Simulation summary

Ti-for-Sc substitution at the Σ11 (113) symmetric [1-10] tilt GB in Al3Sc (L1_2), one solute atom per 1.11 nm²
functional: RPBE
remark: not checked against measurements
ΔE_seg for the lowest-energy segregation site, bulk Al3Sc substitutional reference (negative = attractive): -0.17 eV